Q: What does r2SCAN+rVV10 give for the reaction Mo(PhEt)2 → C16H19Mo* + H* (by C-H scission; Mo(PhEt)2 = bis(ethylbenzene)molybdenum) at a full inhibitor layer of butanal (bound by butanal → C4H7O* + ½ H2; 5.9 per nm²) on clean molybdenum (110) surface (1.54 nm² surface unit cell) (remark: an unconfirmed saddle)?
A: The qB(reacting C, TS) from Bader charge analysis is -0.24 e and the qB(reacting H, TS) from Bader charge analysis is -0.29 e.

Q: What does r2SCAN+rVV10 give for the reaction GeH2(g) → GeH2* (addition to dangling bonds; the Ge atom bridges the two sites) at the two atoms of the upper terrace's last dimer (bare Si and bare Si) on clean Si(001)-2×1 with rebonded SB steps (4.73 nm² cell) (remark: other bonds change too; the product isn't quite the equation's; the steps were kept buckled, though a level form with spins is lower in some methods)?
A: The ZPE(product) − ZPE(separated reactants) is 0.12 eV.

Q: What does HSE06 hybrid DFT give for a Ga vacancy with added H near the interface of amorphous HfO2 on amorphous InGa3Zn2O8 (3.0 Å into the amorphous InGa3Zn2O8 from interface 1) (remark: one site in one model; the defect moves or rebonds away from this site; includes a wider rearrangement of the stack; the passivant doesn't stay bonded at the defect; its depth differs with its charge; not checked against measurements)?
A: The binding energy with respect to atomic H (positive = exothermic binding), q = +1 → +1 is 5.12 eV.

Task: estimate the PBE0-D3(BJ)/SMD//B3LYP-D4 result for the aqueous cleavage of the Ge-O bond of GeCl2(OH)-OGeH3 (a cluster model of GeO2) by HF (3 further explicit waters, etchant at 1 mol/L, associative path) (remark: this method missed its lab check; the vibrations don't confirm a saddle).
Answer: ΔG‡(25 °C, largest rise from reactants or any earlier minimum) 41.6 kJ mol⁻¹ and log₁₀(k_TST/s⁻¹) per bond (25 °C, [etchant] = 1 M) 5.5

Q: What does rev-vdW-DF2//r2SCAN+rVV10 give for Si2H6 on 2×1-reconstructed Si0.5Ge0.5(100) with both atoms of each dimer capped by one Cl (coverage 0.82 per nm², reacted: split into SiH3Cl (with Cl from the surface, unbound) and SiH3 (on Ge), 1 Si-Si bond opened) (remark: not checked against measurements; one random arrangement of the alloy; other products may be lower)?
A: The energy change on reactive adsorption of the gas-phase molecule (negative if exothermic) is -0.85 eV.

Q: What does r2SCAN+rVV10 on r2SCAN geometries give for an interstitial metal atom, Sn, in a-SiN:H with hydrogen concentration of 20 at.% (electron chemical potential at midgap) (remark: not checked against measurements; the glass is a bond-switching model; no lower charge was tried; the guest binds to a flaw of the glass in some cells)?
A: The most stable charge state is 0.00 e.

Task: estimate the ωB97M-V//ωB97X-D3(BJ) result for the gas-phase dissociative electron attachment e⁻ + GaMe2(NiPr2) → GaMe2⁻ + NiPr2 (remark: not checked against measurements).
Answer: thermochemical threshold at 0 K 2.37 eV

Task: estimate the r2SCAN+rVV10//rev-vdW-DF2 result for CF3C(O)2CHC(O)CF2O/Cu(111) (remark: the same calculation in rev-vdW-DF2 missed its lab check).
Answer: formation energy referenced to gas-phase H2O, CH4, HF and H2 10.23 eV

Q: What does LAK on r2SCAN geometries give for an O atom (neighbours Zn at 1.90 Å (which has 3 O), Zn at 1.96 Å (4 O), Zn at 2.07 Å (4 O), In at 2.23 Å (6 O); 2.18 Å from the defect) at an O vacancy (charge +1; the missing O was bonded to 1 In and 3 Zn; nearest metals Zn at 1.9 Å, Zn at 2.0 Å, Zn at 2.1 Å, In at 2.2 Å and Zn at 3.1 Å) in amorphous indium-zinc oxide (1:3 In:Zn) (remark: not checked against measurements; a learned potential made the glass; it may ionize in a larger cell; this form is never the stable one in HSE06)?
A: The A_iso(¹⁷O) is -40.5 MHz, the smallest-magnitude principal component of the oxygen-17 hyperfine interaction is -30.8 MHz, the intermediate-magnitude principal value of the ¹⁷O hyperfine tensor is -31.0 MHz and the largest-magnitude principal value of the ¹⁷O hyperfine tensor is -59.6 MHz.

Q: What does scalar-relativistic r2SCAN give for an isolated pair of neutral Ge and Cd atoms (lowest electronic state found, the interaction energy over the bare nuclei's repulsion) (remark: not checked against measurements)?
A: The interatomic screening function at 0.8 Å separation is 0.0161, the interatomic screening function at 0.9 Å separation is 0.0114, the interatomic screening function at 1 Å separation is 0.00791, the interatomic screening function at 1.1 Å separation is 0.00541, the interatomic screening function at 1.2 Å separation is 0.00371 and the interatomic screening function at 1.3 Å separation is 0.00255.

Task: estimate the TASK result for an In vacancy with added H near the interface of amorphous HfO2 on amorphous In3GaZn2O8 (3.2 Å into the amorphous In3GaZn2O8 from interface 1) (remark: one site in one model; one charge is only metastable; the glass itself may hold the carrier; includes a wider rearrangement of the stack; the same calculation in HSE06 missed its lab check).
Answer: thermodynamic charge-state transition energy (+1/0) measured from the valence band top of amorphous In3GaZn2O8 -0.26 eV

Q: What does PBE0-D3(BJ) give for the gas-phase reaction Al(CH3CH2CH2CH2)(CH3)2 → AlH(CH3)2 + CH3CH2CHCH2 (remark: the same calculation in ωB97M-V missed its lab check on main-group barriers; the saddle lies below the separated products)?
A: The single-step activation enthalpy at 298 K is 113.1 kJ mol⁻¹ and the transition-state entropy relative to reactants at 298 K and 1 bar, one step is -8 J/(mol K).

Task: estimate the ωB97M-V//r2SCAN+rVV10 result for the reaction O-H* + Cu(dmap)2 → O-Cu(dmap)* + Hdmap (first ligand exchange; dmap = 1-dimethylamino-2-propoxo) on α-cristobalite SiO2(101) with 4.9 single silanols per nm² (1.63 nm² cell) (remark: r2SCAN+rVV10 missed its lab check on barriers).
Answer: activation barrier from the adsorbed state 0.08 eV, apparent barrier referenced to separated reactants -1.83 eV, energy barrier of the reverse surface reaction, from adsorbed products 0.10 eV and overall activation energy, largest rise from any state to a later one, with desorption included 1.55 eV

Task: estimate the HSE06 ΔSCF on r2SCAN+rVV10 geometries result for an F atom (bonded to W, and to In of the surface; one of 2 alike) of intact adsorbed WF6 on amorphous InGaZnO4 with 6.9 OH per nm² (coverage 0.86 per nm²) (remark: its lab check passed, but had no case like this; one small patch, and a learned potential made the glass; the surface is metastable, as it has a lower form; a bond of the surface opens).
Answer: F 1s BE (vs. E_vac of the adsorbate-free surface, one-point calibration to experiment) 689.83 eV

Q: What does r2SCAN+rVV10 give for an unsupported (011) nanosheet comprising 6 cationic layers of orthorhombic Pca21-ZrO2 (P ∥ c, OH⁻(ads) on the P+ face and H⁺(ads) on the P− face, 1 of each per 38 Å² cell) (remark: the same calculation in HSE06 missed its lab check; sensitive to the arrangement of H; the k-mesh can miss a band edge)?
A: The E_vac − E_VBM(bulk) at the positive polar surface is 7.22 eV and the bulk-referenced ionization potential of the negatively polarized surface is 6.19 eV.

Task: estimate the optB88-vdW//rev-vdW-DF2 result for the reaction CH3CCH2N(CH3)CH3* → N(CH3)2* + CH3CCH2* on Ni/Si-terminated NiSi(111) (remark: the same calculation in rev-vdW-DF2 missed its lab check).
Answer: activation energy from the adsorbed reactant 0.93 eV